Simulation summary

Calculations on the band of the torsion of OH bonded to Si (the 3rd highest in wavenumber of 3 such; one mode per cell) at the reacting site after the step Si-O-H* + HfCl4 → Si-O-HfCl3* + HCl (earlier: SiCl4 binds at O-H and loses Cl as HCl, then H2O replaces the grafted group's Cl with OH, releasing HCl (three times)) on α-cristobalite SiO2(101) with 4.9 single silanols per nm² (1.6 nm² cell) with r2SCAN+rVV10 (remark: such values missed their lab check in r2SCAN+rVV10; the product may have lower forms; less sure, as it couples to atoms that were held) yield an ω_harm of 486 1/cm and a harmonic wavenumber after deuteration (H → D) of 357 1/cm.
With PBEsol on HSE06 geometries, we obtain for a calcium-for-gallium substitution paired with an iron-for-gallium substitution (CaGa–FeGa) in β-Ga2O3 (charge -1, spin 5/2, on the Ga site with 6 O at a mean 2.00 Å and the Ga site with 6 O at a mean 2.00 Å, about C1 symmetry, nucleus: O with 1 Ga at 1.80 Å, 1 Fe at 1.88 Å and 1 Ca at 2.21 Å, 1.88 Å from the atom with the most spin) an isotropic ¹⁷O HFCC of -14.9 MHz, an anisotropic ¹⁷O hyperfine coupling constant b (A∥ = a + 2b) of -1.31 MHz, an oxygen-17 quadrupole coupling constant (QCC) of -4.06 MHz and a net spin within the atom's Voronoi cell of 0.245 electrons.
Calculations on an O atom (bonded to 2 In and 2 Zn at 1.99 to 2.29 Å) in indium zinc oxide (amorphous, 1 In per 3 Zn) (pristine, quenched model 7) with HSE06 on r2SCAN geometries (remark: such values missed their lab check; a learned potential made the glass) yield a ¹⁷O quadrupole coupling constant (C_Q) of 2.80 MHz.
Calculations on a carbon-for-oxygen substitution paired with a lanthanum-for-hafnium substitution (CO–LaHf) in m-HfO2 (-1 charge state, on the oxygen site with 4 hafnium neighbors between 2.14 and 2.25 Å) with r2SCAN (remark: such values missed their lab check, which had only other elements; the frozen core may make Hf's shifts 10 to 20% too large) yield an initial-state Hf 4f core-level binding-energy shift relative to the perfect crystal (single atom 2.6 Å from the defect center, lower value of the 2 inequivalent sites at that distance) of -0.94 eV, an initial-state Hf 4f core-level shift (CLS, binding-energy scale) from pristine bulk for one atom in the shell 2.6 Å from the defect center, higher in value of the shell's 2 site classes of -0.84 eV and an initial-state Hf 4f core-level binding energy shift relative to the pristine crystal for an atom 2.9 Å from the defect center of -0.30 eV.
With r2SCAN on r2SCAN+rVV10 geometries, we obtain for the reaction Si-O + H2S → Si-SH + H-O of one molecule with one Si-O bond in organosilicate glass (SiCOH) with 25% of its bridges as Si-CH2-Si (Si32C16O48H32 model) (single site chosen for a low-energy transition state: bond length 1.63 Å, Si under attack with 3 O and 1 C neighbors, departing O with 2 Si neighbors and a bond angle of 138°) (remark: not checked against measurements; the glass is a bond-switching model) an insertion energy of the intact molecule from the gas phase to a site beside the bond in the empty glass of -0.17 eV.
Calculations on SiCl4* dissociation to SiCl3* + Cl* on the (10-12) face of Si-terminated NbSi2 carrying 3.9 CH3O per nm² (lateral cell area: 1.53 nm²) with harmonic transition-state theory on RPBE//rev-vdW-DF2 (remark: may be too fast, as any rise to the separated fragments isn't counted) yield a log10 γ (reaction probability per gas-phase collision with the surface, no blocking by the layer, 300 °C) of -16.1.
Calculations on an O atom (bonded to 2 In and 1 Ga; to 3 In and 1 Ga without the defect; 1.73 Å from the defect) at interstitial H (charge -1; as a hydroxyl; nearest metals Ga at 2.4 Å, In at 2.5 Å, Ga at 2.7 Å, Zn at 2.7 Å and In at 2.7 Å) in amorphous In-Ga-Zn-O (In:Ga:Zn = 2:1:1) with LAK on r2SCAN geometries (remark: such values missed their lab check; a learned potential made the glass; metals trap two of the electrons, and in HSE06 such forms are almost never as stable as charge +1; includes a lasting rearrangement of the glass) yield a ¹⁷O quadrupole coupling constant (C_Q) of -3.64 MHz.
Calculations on the recoil ejection of RuCl from the surface of initially bare Ru(0001), then modified (added Cl: 4.0 per nm²) (kick along the outward normal to the group fragment of 1 Ru and 1 Cl as a whole with ligands that it shared with its neighbours, which has 9 Ru-Ru and 2 Cl-Ru bonds to the surface and whose Ru lies 1.95 Å below the highest atom, 0.76 nm² cell at 0 K, one trajectory after a recoil of 9.425 eV) with r2SCAN molecular dynamics yield a PE gain (t = 154.68 fs) of 7.74 eV, a PE gain (t = 199.32 fs) of 8.12 eV and a PE gain (t = 257.37 fs) of 8.30 eV.
With r2SCAN+rVV10, we obtain for a slab model of the monoclinic ZrO2 (-111) surface (P21/c, free-standing, 6 cation layers) (with 2 H2O taken up on each face, doped with 1 Ge for Zr per 44 Å² cell, dopants in the second cation layer) (remark: not checked against measurements; sensitive to the arrangement of H; the k-mesh can miss a band edge) a vacuum level on the side nearer the dopants minus the valence band edge energy of 6.53 eV, an ionisation energy of the far face of 6.52 eV, a dopant-side electron affinity of 2.55 eV, an electron affinity (E_vac − E_C), far face of 2.54 eV and a calculated bandgap (counting any surface states) of 3.98 eV.
Calculations on an adsorbed Ni monomer on compressively strained Pt(111) (3%, biaxial) with PBEsol (remark: not checked against measurements) yield an E_d (hopping, easiest direction) of 0.216 eV.
Calculations on a substitutional lithium atom (LiC) in cubic diamond (C) (charge -1, spin 1, about Cs symmetry, nucleus: C with 4 C at 1.49 to 1.55 Å, 1.49 Å from the atom with the most spin, mean of 2 alike) with PBEsol on HSE06 geometries yield a ¹³C Fermi contact term a of -5.09 MHz, an anisotropic ¹³C HFC A_aniso (A∥ = A_iso + 2A_aniso) of 0.95 MHz and a net spin within the atom's Voronoi cell of 0.006 electrons.
With PBEsol, we obtain for adsorbed Zn cluster of size n = 5 on Rh(111) (most stable structure located, not reacted with the substrate) (remark: the same calculation in r2SCAN+rVV10 missed its lab check; a larger cell may hold a lower, longer shape) a cluster binding energy per atom vs. separated adatoms on the surface (positive = bound) of 0.15 eV, a ΔE for detaching one adatom to infinite separation on the surface of 0.32 eV, an energy per atom above the bulk-metal reference of -0.57 eV, a mean adsorption energy per atom relative to free atoms (positive = exothermic) of 2.15 eV and a ΔE of fission into supported clusters of size 3 and 2 of 0.38 eV.
Calculations on C-site O in the core of the 30° C-core Shockley partial in SiC (F-43m, No. 216) (Burgers vector 1/6⟨112⟩, line along ⟨110⟩, glide plane (111), core structure: glide set, with its core atoms paired along the line, one defect per 12.3 Å of line) with HSE06 on r2SCAN geometries (remark: the same calculation in r2SCAN missed its lab check in Si) yield a binding energy to the dislocation (positive = attractive) for a mid-gap Fermi level, charge state +1 at the core and +2 in the bulk of 2.60 eV, a defect–dislocation binding energy for q = +1, positive for attraction of 3.37 eV and a defect–dislocation binding energy for q = 0, positive for attraction of 4.20 eV.
Calculations on an O atom (bonded to 2 In and 1 Ga at 1.85 to 2.16 Å) in indium gallium oxide (amorphous, 1 In per 2 Ga) (pristine, quenched model 5) with HSE06 on r2SCAN geometries (remark: such values missed their lab check; a learned potential made the glass) yield a ¹⁷O quadrupole coupling constant (C_Q) of 6.31 MHz.
With rev-vdW-DF2, we obtain for Si/Ti-terminated Ti5Si3(0001) with one Ti atom 0.2 Å below the surface replaced by As (remark: this method missed its lab check on pure metals; a whole plane shifted sideways, so it may depend on the slab's size) a substitution energy of As for Ti (As referenced to gas-phase AsH3 minus 3/2 H2, Ti to solid Ti) of -0.83 eV and an impurity segregation energy, E(this site) − E(same site type 5.1 Å deep) of -1.73 eV.
With rev-vdW-DF2, we obtain for an ordered monolayer of the carboxylic acid C13H10O2 (R-COOH → RCOO* + ½ H2, R = biphenyl-4-yl) on bare Ag(111) (4.63 molecules per nm², 2 per cell) (remark: this kind of calculation missed its lab check; such tilts were far too large) an avg. tail tilt vs. surface normal of 6 deg.
Calculations on a gallium-for-silicon substitution (GaSi) in RhSi (Pnma, No. 62) (element-rich limits at μ_i = μ_i(pure element) or where a vacancy formation energy reaches zero, other compounds neglected) with PBEsol on r2SCAN geometries (remark: not checked against measurements) yield a solution energy of Ga under Rh-rich conditions, relative to bulk Ga of -1.04 eV and a solution energy of Ga under Si-rich conditions, relative to bulk Ga of 0.73 eV.
With HISS, we obtain for an O vacancy in amorphous In2O3 (in cells of 150 atoms) (electron chemical potential at the CBM, ½O2 as the reservoir) (remark: a learned potential made the glass; not checked against measurements) a formation energy spread (1σ) over sites at charge +2 of 0.51 eV.
Calculations on an unsupported (100) nanosheet comprising 8 cationic layers of t-Hf0.5Zr0.5O2 (P42/nmc) (indexed with a = 3.6 Å, b = 3.6 Å, c = 5.2 Å, Hf and Zr on alternating planes, each surface with 3 × (2 F in place of one O) per 37 Å²) with r2SCAN+rVV10 (remark: not checked against measurements; it may have no barrier to the lower form; only metastable) yield a Δd_2,3/d_bulk (cation layers counted from the higher-vacuum-level face) of -3.7 %, a Δd_3,4/d_bulk (cation layers counted from the higher-vacuum-level face) of 5.3 %, a Δd_4,5/d_bulk (cation layers counted from the higher-vacuum-level face) of -2.8 %, a Δd_5,6/d_bulk (cation layers counted from the higher-vacuum-level face) of 0.8 % and a Δd_6,7/d_bulk (cation layers counted from the higher-vacuum-level face) of 8.8 %.
Calculations on the reaction Si-H + H2 → Si-H + H2 of one molecule with one Si-H bond in amorphous hydrogenated silicon-rich nitride (SiN:H) with 13 atomic percent hydrogen (simulation cell Si52N56H16) (at one 1.5 Å bond picked for a low transition state, with the attacked Si bonded to 1 H, 1 N and 2 Si, and the leaving H to 1 Si) with r2SCAN+rVV10 (remark: barely checked against measurements; the glass is a bond-switching model; probably about 0.2 eV too low, to judge by coupled cluster on molecules; a higher saddle may lie on the way) yield a TS energy (relative to the isolated molecule and bare glass) of 2.33 eV and a transition-state energy above the molecule's lowest state beside the bond of 0.94 eV.
Calculations on the etch reaction InF3(s) + 3 CF3COOH(g) → In(CF3COO)3(g) + 3 HF(g) of bulk solid InF3 (R-3c) with ωB97M-V//r2SCAN+rVV10 (remark: only r2SCAN+rVV10 has a lab check's verdict) yield an energy change of the overall reaction per etched atom of 2.21 eV.
Calculations on the step along the [-12-10] direction, of the type produced by an offcut toward (0001), on the (10-11)-oriented surface of Co (P63/mmc, No. 194) (vicinal surface: (30-34), unreconstructed, step height: one layer, terrace width: 14.5 Å, terrace termination: short d_12, edge termination: 2nd lowest PBEsol energy, min. CN: 7 (Co)) with r2SCAN+rVV10 on rescaled PBEsol geometries (remark: this method missed its lab check; a single point with large forces left, so relaxing it would change the energy; depends on the convention for the terraces' area, here their perpendicular projection) yield a formation energy per step-edge period of 289 meV and a ledge energy per unit length of 117.1 meV/Å.
With r2SCAN, we obtain for Hf at the Mo(110)/TiN(111) coincidence interface with Ti-terminated TiN (Γ = 1/0.98 atoms/nm², 14:13 interface supercell, twisted by 0.8°, TiN lattice strained 0.2% and -2.7%) (remark: not checked against measurements; an idealized interface, with no sites tried inside the TiN) a surface segregation energy E_seg^surf relative to substitution in bulk Mo, solute on the TiN fracture surface (negative if bound) of 1.55 eV.
Calculations on an O atom (bonded to 4 Zn; 3.09 Å from the defect) at an O vacancy holding one H (charge -1; as H on metal; the missing O was bonded to 2 In and 2 Zn; nearest metals Zn at 1.8 Å, Zn at 2.0 Å, In at 2.3 Å, In at 2.7 Å and Zn at 3.4 Å) in indium zinc oxide (amorphous, 1 In per 5 Zn) with r2SCAN (remark: such values missed their lab check; a learned potential made the glass; it may ionize in a larger cell; metals trap two of the electrons, and in HSE06 such forms are almost never as stable as charge +1) yield a ¹⁷O quadrupole coupling constant (C_Q) of -1.52 MHz and a quadrupolar asymmetry parameter η_Q of 0.88.